Formula  Case  Method  Remark  Relative stacking energy (AbBcA BaCcB set to zero) [meV per unit cell]  Interlayer spacing d (between the facing atomic planes) [Å]  Electrostatic potential difference (vacuum above minus vacuum below) [mV]
bilayer of α-In2Se3 (fourfold side up) on α-In2Se3 (fourfold side down) with its upper layer shifted 1/6 of the cell's long diagonal from AbBcA AcBbA stacking  at +2% biaxial strain, sites lettered from the bottom, anions in capitals, AbBcA BaCcB is at 1/3  r²SCAN+rVV10  not checked against measurements  66.19  3.379  17.9